First-principles data

Q: What does HSE06 give for the (Ga(Si) + Ga(Si)) complex in 4H-SiC (P63mc) (4H polytype, charge -1, spin 1/2, on the hexagonal site of Si and the hexagonal site of Si, about Cs symmetry, nucleus: Si with 4 C at 1.85 to 1.90 Å, 3.56 Å from the atom with the most spin, mean of 2 alike) (remark: the isotropic part lacks core polarization)?
A: The isotropic hyperfine constant a(²⁹Si) is 8.64 MHz and the anisotropic part b of the silicon-29 hyperfine interaction (where A∥ = a + 2b) is -0.19 MHz.

Q: What does r2SCAN on HSE06 geometries give for Pt on Si's site next to S on Si's site in diamond cubic Si (Fd-3m) (charge 0, spin 1, about C3v symmetry, nucleus: Si with 1 Pt at 2.32 Å and 3 Si at 2.34 to 2.36 Å, 2.32 Å from the atom with the most spin, mean of 3 alike) (remark: the ground state is unsure; sensitive to the k-mesh; rough, as it's sensitive to the k-mesh; the isotropic part lacks core polarization)?
A: The isotropic hyperfine constant a(²⁹Si) is -58.3 MHz and the anisotropic part b of the silicon-29 hyperfine interaction (where A∥ = a + 2b) is -9.29 MHz.

Q: What does PBEsol on HSE06 geometries give for the (C(N) + Si(N)) complex in β-Si3N4 (P63/m) (charge -1, spin 1/2, on the N site with 3 Si at a mean 1.73 Å and the N site with 3 Si at a mean 1.73 Å, about C1 symmetry, nucleus: Si with 3 N at 1.73 to 1.74 Å and 1 Si at 2.19 Å, 3.55 Å from the atom with the most spin) (remark: this charge is never the stable one; the isotropic part lacks core polarization)?
A: The isotropic hyperfine constant a(²⁹Si) is -61.5 MHz and the anisotropic part b of the silicon-29 hyperfine interaction (where A∥ = a + 2b) is -2.59 MHz.